r²SCAN-D4/SMD//B3LYP-D4 predicts that the splitting of the silicon model compound Si(SiH3)F2-SiH3 at the Si-Si bond by the OH⁻ anion in water (associative pathway, 2 additional explicit waters, etchant concentration 1 mol/L) (remark: this method missed its lab check) has a G(reactant complex) − G(separated reactants) at 25 °C of 33.4 kJ mol⁻¹, a ΔG for forming the first intermediate, an adduct, from the separate reactants at 25 °C of -63.6 kJ mol⁻¹, a G_rel of the second TS (Si–Si bond rupture, 25 °C, zero at the isolated reactants) of -23.1 kJ mol⁻¹, a Gibbs free energy of the second intermediate (bond cleaved, new group on the central atom) relative to the separated reactants at 25 °C of -38.6 kJ mol⁻¹, a G_rel of the 3rd TS (H transfer, T = 25 °C, zero at separated reactants) of -39.3 kJ mol⁻¹ and a relative Gibbs energy of the post-reaction complex (25 °C, separated reactants as zero) of -169.7 kJ mol⁻¹.

harmonic transition-state theory on r²SCAN+rVV10//rev-vdW-DF2 gives the reaction Ni(iPr-dad)2* → Ni(iPr-dad)* + iPr-dad* on Ni/Si-terminated NiSi(010) (axes b < a < c) (iPr-dad: 1,4-diisopropyl-1,4-diazabutadiene) (remark: the same calculation in rev-vdW-DF2 missed its lab check on barriers; the surface itself rearranges; the barrier may be far too high, as the path may not begin at the reactant's lowest pose; the saddle is mainly another motion than the bond's breaking) a log10 of the forward rate constant in s⁻¹ at 200 °C of 6.4, a log10 of the forward rate constant in s⁻¹ at 300 °C of 7.7, a log10 of the forward rate constant in s⁻¹ at 400 °C of 8.5, a log10 of the backward rate constant in site⁻¹ s⁻¹ at 300 °C and unit coverages of -18.4 and a log10 of the probability of reaction per surface impingement from the gas at 300 °C of 0.0.

LAK on r²SCAN geometries predicts that an In atom (bonded to 6 O; to 5 O without the defect; 3.83 Å from the defect) at interstitial H (charge -1; as H on metal; nearest metals Zn at 1.6 Å, In at 1.9 Å, In at 3.0 Å, In at 3.4 Å and In at 3.5 Å) in amorphous 3:1:1 indium-gallium-zinc oxide (remark: such values missed their lab check, which had only other elements; a learned potential made the glass; usually not the lowest form at this charge) has a ¹¹⁵In NMR quadrupolar coupling parameter C_Q of -173 MHz.

binary-encounter-Bethe (BEB) theory on Hartree-Fock orbitals with an ωB97M-V threshold predicts that gaseous WF2(OH) (name: difluoro(hydroxo)tungsten) (remark: not checked against measurements; a ground state's spin is unsure) has a 10 eV total electron ionisation (EI) cross-section of 0.0924 Å², a 12 eV total electron ionisation (EI) cross-section of 0.342 Å², a 15 eV total electron ionisation (EI) cross-section of 0.798 Å² and a 20 eV total electron ionisation (EI) cross-section of 2.00 Å².

ωB97M-V/SMD//B3LYP-D4 with no outer waters predicts that aqueous-phase [Ce(C4H5O6)(H2O)6]2+ (square antiprismatic, doublet, ligand bound by 1 alcohol OH and 1 carboxyl O, protonated at alcohol O, carboxyl O and coordinated alcohol O; ligand, in any protonation state: L-tartrate) has a HOMO level of -9.096 eV, an orbital energy of the possibly diffuse LUMO of 0.243 eV, a continuum solvation energy of -1091.2 kJ mol⁻¹ and a dipole moment about the center of mass of 26.98 D.

RPBE//rev-vdW-DF2 predicts that Rh(CH2CHCH2)3* + O* → Rh(CH2CHCH2)2* + CH2CHCH2O* over Rh(111) at an O precoverage of 10.2 per nm² (lateral cell area: 1.57 nm²) (remark: an adsorbed state may be short-lived; only an estimate, as no saddle converged) has an E_act vs. separately adsorbed reactants of 1.01 eV.

r²SCAN+rVV10 predicts that the AbA–BcB stacking of bilayer MoSSe with its Se-Mo-S sheets in Se-to-Se contact (-4% in-plane biaxial strain, sites labeled bottom to top, uppercase for anions and lowercase for cations) (remark: not checked against measurements) has a vdW gap d_vdW (atomic plane to atomic plane) of 3.376 Å, a potential step ΔV (upper minus lower vacuum) of -21.9 mV, a frequency of the shearing vibration between rigid layers of 16.1 1/cm, an out-of-plane rigid-layer mode frequency of 30.6 1/cm, a VB1–VB2 splitting at K of 27 meV and a ⟨φ⟩_top − ⟨φ⟩_bottom (layer averages of the electrostatic potential at the atoms) of -19.5 mV.

r²SCAN on r²SCAN+rVV10 geometries predicts that intact adsorbed CF3COOH on low-cristobalite SiO2 (101) facet carrying trimethylsilyloxy groups at 2.4/nm² and OH at 2.4/nm² (at a coverage of 0.61/nm²) (remark: one of several forms of this termination; at best metastable, as a reacted form is lower) has a vacuum level (VL) shift due to the adsorbate, referenced to the adsorbate-free surface of 0.23 eV.

DFT (r2SCAN) gives BAs (space group No. 216) (pure shear stress on the (110) plane in the [001] direction) a separation of the boron–arsenic neighbours most extended by the load when sheared to 17.5% strain of 2.248 Å, a separation of the boron–arsenic neighbours most extended by the load when sheared to 21% strain of 2.310 Å, a separation of the boron–arsenic neighbours most extended by the load when sheared to 23.6% strain of 2.383 Å, a separation of the boron–arsenic neighbours most extended by the load when sheared to 24.5% strain of 2.409 Å, a separation of the boron–arsenic neighbours most extended by the load when sheared to 26.2% strain of 2.476 Å and a separation of the boron–arsenic neighbours most extended by the load when sheared to 28% strain of 3.336 Å.

DFT (r2SCAN) gives Al on Zr's site next to Sr on Zr's site in monoclinic ZrO2 (space group P21/c) (charge -3, atom: Al with 6 O at 1.81 to 2.17 Å, part of the defect) an Al Bader charge q (ground state) of 2.52 e.

hybrid DFT (HSE06) predicts that the Ga_i–Mg_Ga pair in beta-Ga2O3 (space group No. 12) (charge +1, spin 1/2, on the Ga site with 6 O at a mean 2.00 Å, about C1 symmetry, nucleus: Ga with 4 O at 1.82 to 2.02 Å and 1 Ga at 2.48 Å, part of the defect, 2.48 Å from the atom with the most spin) (remark: this charge is never the stable one; the isotropic part lacks core polarization) has a ⁶⁹Ga isotropic hyperfine coupling of 752 MHz and an anisotropic part (A∥ − a_iso)/2 of the ⁶⁹Ga hyperfine interaction of 47.3 MHz.

RPBE ΔSCF on r²SCAN+rVV10 geometries gives a C atom (in CH3; bonded to 3 H, and to 3 Cu of the surface) of the adsorbed product of the step NMe2* → NMe* + CH3* (earlier: NMe2 is adsorbed alone) on bare Cu(111) (coverage 1.14 per nm²) (remark: not checked against measurements; the product may have lower forms) a core-level C 1s binding-energy shift (relative to C bonded to 3 H and N in gaseous HNMe2, after adding the adsorbate-free surface's work function) of -2.96 eV.

r²SCAN+rVV10 gives Y/Nb co-doped orthorhombic Pbcn HfO2 with 6.25% Y and 6.25% Nb on the cation sites (in-plane lattice fixed to the polar phase's (001) plane at 0% biaxial strain, most stable orientation of this phase, one Hf28Y2Nb2O64 special quasirandom structure) (remark: not checked against measurements) a relative energy with respect to the ferroelectric Pca2_1 film of 79.3 meV per formula unit.

rev-vdW-DF2 predicts that a single Cl adatom on monolayer 1T-SnS2 (remark: not checked against measurements) has a ΔE_ads from the free atom (negative = exothermic) of -0.957 eV.

TASK on r²SCAN geometries gives GaSb:C (F-43m, N_C = 2.7×10²⁰ cm⁻³, 1.56% of Sb sites) (non-SOC calculation, ordered array of charge-neutral dopants, undoped r2SCAN+rVV10 cell parameters) (remark: the same calculation in HSE06 missed its lab check) an absorption-edge blueshift of 0.194 eV, a hole Drude effective mass of 0.300 m0 and an unscreened Drude plasma energy of 1.12 eV.

optB88-vdW//rev-vdW-DF2 predicts that the reaction Ta(NH2)Cp2* → Ta(NH2)(Cp)* + (Cp)* on N-terminated ε-TaN(10-11) (remark: this method puts whole depositions too far uphill) has a reaction energy with each species adsorbed separately of -0.87 eV.

PBEsol on r²SCAN geometries gives an added Rh atom in a-Si4O5N2 (in charge state 0, mean value across supercells) (remark: not checked against measurements; a learned potential made the glass) an E_m for migration 10 Å away from the lowest-energy site of 2.59 eV.

DD-RSH-CAM predicts that Ag_Al in Al7BN8 (space group No. 8) (alloy with ordered site occupancy, 4b crystallographic site with 4 adjacent nitrogen atoms, 1.90 Å away on average) (remark: less sure for a partly filled d or f shell) has a (2+/3+) CTL above the VBM of 0.72 eV, a (2+/3+) CTL below the CBM of 5.17 eV, a (0/2+) CTL above the VBM of 1.97 eV, a (0/2+) CTL below the CBM of 3.93 eV, a (-/0) CTL above the VBM of 2.27 eV and a (-/0) CTL below the CBM of 3.62 eV.

DFT (r2SCAN) gives the P-decorated Σ9 (114)[1-10] symmetric tilt grain boundary in bcc W (interstitial, 4.69 solute atoms/nm²) (remark: the solute changed the boundary's structure) a smallest distance between an phosphorus atom and any tungsten atom of 2.35 Å, a net Bader charge of the P solute atom of -1.17 e and an expansion normal to the boundary relative to the clean boundary of 0.43 Å.

PBE0-D3(BJ)/SMD//B3LYP-D4 predicts that the aq. reaction producing Si(OH)(CH3)3 + H2 from SiH(CH3)3 + H2O (undissociated solutes at 1 mol L⁻¹ in pure water, no explicit solvent molecules) (remark: checked against only a few measurements) has a ΔG_rxn at 25 °C of -70.2 kJ mol⁻¹.

PBEsol ΔSCF on r²SCAN+rVV10 geometries predicts that an N atom (bonded to 3 C, and to Hf of the surface) of intact adsorbed NMe3 on pristine (-111) facet of m-HfO2 (at a coverage of 0.76/nm²) (remark: its lab check passed, but had no case like this) has a N 1s BE (vs. E_vac of the adsorbate-free surface, one-point calibration to experiment) of 405.64 eV.

hybrid DFT (HSE06) predicts that a Si vacancy with added 2 H near the interface of nitrided SiO2 on 4H-SiC(11-20) (2.2 Å from interface 1, 4H-SiC side) (remark: one site in one model; the defect moves or rebonds away from this site) has a total spin magnetic moment (q = +2) of 0.00 Bohr magnetons.

DFT (r2SCAN) gives an O atom (bonded to 3 Ga; 3.53 Å from the defect) at interstitial H (charge -1; as H on metal; nearest metals Zn at 1.7 Å, Ga at 1.7 Å, Ga at 2.6 Å, Ga at 2.6 Å and Ga at 3.3 Å) in a-Ga-Zn-O (cation ratio Ga:Zn = 5:1) (remark: not checked against measurements; a learned potential made the glass; usually not the lowest form at this charge; without the cell's charged background, about 0.2 eV higher per unit of positive charge; with the core hole its sign may differ) an initial-state O 1s core-level binding energy shift relative to the O average in the defect-free film of -0.10 eV and a change in the atom's initial-state O 1s binding energy on introducing the defect of 0.02 eV.

r²SCAN+rVV10 gives the band of the Si-H stretch of SiH3 bonded to O (the 2nd highest in wavenumber of 3 such; one mode per cell) at the reacting site before the step O-H* + O-SiH3* → (O)2SiH2* + H2 (earlier: SiH3(NiPr2) binds at O-H and loses NiPr2 as HNiPr2) on a-InGaZnO4 (6.9 OH/nm²) (A_cell = 1.2 nm²) (remark: such values missed their lab check in r2SCAN+rVV10; one small patch, and a learned potential made the glass) an ω_harm of 2166 1/cm, an anharmonic frequency (Morse estimate) of 2090 1/cm and a harmonic freq. (deuterated, H → D) of 1555 1/cm.